Computed values

PET-OMat-S (machine-learned potential) gives Li2CuMoWO8 (P1) a Hill shear modulus of 45.25 GPa, a Young's modulus (Voigt–Reuss–Hill average) of 113.9 GPa, a highest Gamma-point phonon wavenumber of the calculated cell of 830.2 1/cm, a mixing enthalpy with respect to P-1 Li$_2$CuW$_2$O$_8$ and P-1 Li$_2$CuMo$_2$O$_8$ of 4.045 meV per atom, a ν$_H$ of 0.258 and an aggregate compressional wave velocity V$_P$ of 5.010 km/s.